We ran r²SCAN+rVV10 on tetragonal Nb2TaTiZn12 [No. 139] and found that its formation energy is -0.19 eV per atom.

We ran r2SCAN on tetragonal AgS2Sb [No. 99] and found that its formation energy is -0.21 eV per atom. When AgS2Sb (phase not stated) is measured, the formation enthalpy is -103 kJ/mol (298 K, EMF).